O-site vacancy in an amorphous InGaZnO4 model cooled at 270 K/ps, 168-atom sample no. 4; r²SCAN + transition-state theory (remark: a learned potential made the glass; not checked against measurements; corrected for the glass's own relaxation); log10 of the defect's diffusivity in cm²/s (at 100 °C, Fermi level at the conduction band minimum, with trapping at charge 0): -25.7; log10 of the defect's diffusivity in cm²/s (at 200 °C, Fermi level at the conduction band minimum, with trapping at charge 0): -20.5; log10 of the defect's diffusivity in cm²/s (at 300 °C, Fermi level at the conduction band minimum, with trapping at charge 0): -17.2; log10 of the defect's diffusivity in cm²/s (at 400 °C, Fermi level at the conduction band minimum, with trapping at charge 0): -14.8
vacant O site in amorphous In–Ga oxide (In:Ga = 1:1), 180-atom sample no. 4; HSE06 (relaxed in HSE06) + transition-state theory with r²SCAN prefactors (remark: a learned potential made the glass; not checked against measurements; corrected for the glass's own relaxation); log10 of the defect's diffusivity in cm²/s (charge +2, at 100 °C): -22.3; log10 of the defect's diffusivity in cm²/s (charge +2, at 200 °C): -17.8; log10 of the defect's diffusivity in cm²/s (charge +2, at 300 °C): -14.9; log10 of the defect's diffusivity in cm²/s (charge +2, at 400 °C): -12.9